First-principles data

[rev-vdW-DF2] solid Re(C7H15O2)O3 (C7H15O2 has SMILES COC(C)(C)C(C)(C)[O-]), molecular crystal, space group Pbca, 8 formula units per primitive cell: mean bond length ⟨d(Re–O)⟩ = 1.888 Å, shortest O···H contact between neighbouring molecules = 2.48 Å, closest intermolecular H···H contact = 2.31 Å, shortest O···C contact between neighbouring molecules = 3.24 Å, shortest Re···C contact between neighbouring molecules = 4.09 Å